Ru3Cr (Pm-3m, #221), +2.4% uniaxial strain along [001], other dimensions held by vdW-DF-cx -> average DOS within approximately ±0.2 eV of the Fermi level 1.108 states/eV per atom, Fermi velocity averaged over the Fermi surface 4.250 10⁵ m/s, strain energy 11.51 meV/atom, stress along the uniaxial loading direction (positive for tension) 10.60 GPa
Ga5CoZr (P4/mmm, #123) by r2SCAN meta-GGA -> average DOS within approximately ±0.2 eV of the Fermi level 0.344 states/eV per atom
Ta2Si (I4/mmm, #139) by SOGGA -> Debye temperature (elastic) 362.7 K
vacancy-ordered double perovskite PtRb2Cl6, -0.5% biaxial strain in the (001) plane by HSE06 hybrid DFT -> theoretical minimum direct band gap 3.247 eV
C10H34N4Li2O22P4 (P-1, #2) by DD-r²SCANH -> theoretical minimum direct band gap 7.667 eV
ordered In0.2Ga0.8As0.2P0.2Sb0.6 (P1, #1) by SOGGA11-X -> theoretical minimum direct band gap 2.219 eV
PtFe3 (P2/m, #10) by BEEF-vdW (remark: without LO-TO splitting) -> highest Γ-point phonon frequency 267 cm-1
Ag3PSe4 (Pmn2_1, #31), +1.6% biaxial strain in the (100) plane, other dimensions held by r2SCAN meta-GGA -> directionally averaged hole effective mass (harmonic mean) 1.004 m0, strain energy 3.625 meV/atom, mean in-plane normal stress in the tension-positive convention 1.492 GPa